DFT results

Q: What does r²SCAN on HSE06 geometries give for Au on the Al site in aluminum nitride (charge -1, spin 1/2, about C3v symmetry, nucleus: Al with 4 N at 1.86 to 1.91 Å, 3.11 Å from the atom with the most spin, mean of 3 alike)?
A: The ²⁷Al CQ is 3.98 MHz and the ∫(ρ↑ − ρ↓) dV over the atom's Voronoi cell is 0.001 electrons.

Q: What does DD-PBE0 on HSE06 geometries give for a Hf–Si defect pair (Hf_Al–Si_Al) in α-aluminum oxide (space group R-3c) (charge +1, spin 1/2, about C3 symmetry, nucleus: Al with 6 O at 1.81 to 2.01 Å, 3.8 Å from the atom with the most spin, mean of 3 alike) (remark: this charge is never the stable one; the sign means little, as η is near 1)?
A: The ²⁷Al CQ is -4.16 MHz.